Q: What does DFT-PBEsol give for Ti3CrGe8 (C222)?
A: The formation energy is -0.4 eV per atom.

Q: What does r2SCAN+rVV10 give for Pt2MnAsF3 (P4/nmm, No. 129)?
A: The formation energy is -1.5 eV per atom.

Task: estimate the DFT-r2SCAN result for AlMnCrSi3 (Amm2, No. 38).
Answer: formation energy -0.2 eV per atom

Task: estimate the r2SCAN+rVV10 result for rhombohedral bismuth triselenide (R-3m, No. 166).
Answer: formation energy -0.4 eV per atom
In experiments on it, the formation enthalpy is -33.9 kcal/mol, or -0.294 eV/atom (298 K, free-energy function of solid estimated, Knudsen effusion).

Task: estimate the DFT-r2SCAN result for TaNbOs8 (C2).
Answer: formation energy 0.0 eV per atom

Q: What does DFT-r2SCAN give for Th2ScN3Se (R3m, No. 160)?
A: The formation energy is -1.9 eV per atom.

Task: estimate the r2SCAN+rVV10 result for TiMg3ScSb4 (Pmn2_1, No. 31).
Answer: formation energy -0.5 eV per atom

Q: What does r2SCAN+rVV10 give for Mn2GeTaSe6 (P-1, No. 2)?
A: The formation energy is -0.7 eV per atom.

Task: estimate the HSEsol result for Cu2ZnMnAs2O8 (C2/m, No. 12).
Answer: formation energy -1.3 eV per atom

Q: What does DFT-r2SCAN give for TcRu3 (P63/mmc)?
A: The formation energy is -0.1 eV per atom.

Q: What does DFT-HSE06 give for Pt2SeS (P-4m2)?
A: The formation energy is -0.5 eV per atom.

Task: estimate the DFT-r2SCAN result for Mn4AlSnGe (C2/m).
Answer: formation energy -0.1 eV per atom